Calculated properties

## Pt<sub>15</sub>AgB<sub>16</sub> in Cm, Ag in dilute solid solution
LDA results
heat of solution of the dopant: 1.09 eV
heat of solution of the dopant at saturation: 1.09 eV
change of volume by one atom of the dopant: 0.5 Å³
binding energy of the dopant with a vacancy: 0.49 eV